Computed values

HSE06 + SOC gives free holes in LuTa₃O₉ (space group No. 11) a S (600 K, doping 1e+18 cm⁻³) of 803 μV K⁻¹, a S (600 K, doping 1e+19 cm⁻³) of 605 μV K⁻¹, a S (600 K, doping 1e+20 cm⁻³) of 407 μV K⁻¹ and a S (600 K, doping 1e+21 cm⁻³) of 211 μV K⁻¹.